CsVN2 (Fd-3m) was studied in PET-OMat-S (machine-learned potential), where its lowest optical phonon at the zone centre (negative if imaginary) equals 86.89 cm⁻¹.